Simulation summary

RuH(PF3)2* ⟶ Ru(PF3)2* + H* dissociation on the mixed Ru/Si-terminated (110) facet of RuSi (CsCl type) / rev-vdW-DF2 (remark: this method missed its lab check) / activation barrier from the adsorbed reactant 0.59 eV
elementary step CH2N* + * → CH2* + N* on Mo3Si(110) with Si termination / rev-vdW-DF2 (remark: this method missed its lab check) / activation barrier from the adsorbed reactant 1.48 eV
H-elimination step cyclo[CH2CH2CH2CH2CH2CH2CH2CH]* → cyclo[CH2CH2CH2CH2CH2CH2CHCH]* + H* on an Ru(0001) slab / optB88-vdW//rev-vdW-DF2 (remark: the same calculation in rev-vdW-DF2 missed its lab check) / activation barrier from the adsorbed reactant 0.22 eV
RhH(CO)4* dissociation into RhH(CO)3* and CO* on Rh(111) / RPBE//rev-vdW-DF2 (remark: a bond is so stretched that an adsorbate may be little more than its pieces; the barrier may be far too high, as the path may not begin at the reactant's lowest pose; it probably has a faster way to split) / activation barrier from the adsorbed reactant 0.22 eV
the reaction Ni(cyclo[CCHCHCHCH])(CH2CHCH2)* → Ni(CH2CHCH2)* + cyclo[CCHCHCHCH]* on Si-terminated NiSi2(111) / r²SCAN+rVV10//rev-vdW-DF2 (remark: the same calculation in rev-vdW-DF2 missed its lab check; the barrier may be far too high, as the path may not begin at the reactant's lowest pose) / activation barrier from the adsorbed reactant 0.77 eV
loss of one Si atom from adsorbed SiCH3 to the Cu(111) surface, leaving CH3* and Si* / rev-vdW-DF2 (remark: this method missed its lab check) / activation barrier from the adsorbed reactant 1.53 eV
decomposition of chemisorbed or physisorbed SiHCl2 to surface-bound SiHCl and Cl on Ni/Si-terminated NiSi(111) / RPBE//rev-vdW-DF2 / activation barrier from the adsorbed reactant 0.44 eV
dissociation of adsorbed NHNH into 2 adsorbed NH on Mo(321) / RPBE//rev-vdW-DF2 / activation barrier from the adsorbed reactant 0.19 eV / energy of the transition state relative to the gas-phase reactant -2.49 eV
reaction Al(EtCp)Cl2* → Al(EtCp)Cl* + Cl* on Al/Ni-terminated NiAl(110) / RPBE//rev-vdW-DF2 / activation barrier from the adsorbed reactant 0.22 eV / energy of the transition state relative to the gas-phase reactant 0.03 eV
Al(CH3CH(CH2)CH3)2Cl → Al(CH3CH(CH2)CH3)Cl + CH3CH(CH2)CH3 (all species adsorbed, Al3Sc(111), Al/Sc termination) / rev-vdW-DF2 (remark: this method missed its lab check) / activation barrier from the adsorbed reactant 0.62 eV / energy of the transition state relative to the gas-phase reactant -1.29 eV
reaction Mo((CH3)3CN)2(N(CH3)2)* → Mo((CH3)3CN)2* + N(CH3)2* on Si-terminated hexagonal MoSi2(10-11) / RPBE//rev-vdW-DF2 / activation barrier from the adsorbed reactant 0.35 eV
reaction W(cyclo[CCHCHCHCH])(Cp)* → W(Cp)* + cyclo[CCHCHCHCH]* on W(110) / RPBE//rev-vdW-DF2 / activation barrier from the adsorbed reactant 0.86 eV